Q: What does rev-vdW-DF2 give for CC(O)CC(O)O* on Ir(100)?
A: The minimum bond length from adsorbed-species carbon to surface iridium is 1.93 Å, the minimum bond length from adsorbed-species oxygen to surface iridium is 2.10 Å, the maximum C-C bond length within the adsorbate is 1.53 Å and the largest C-O bond length inside the adsorbate is 1.44 Å.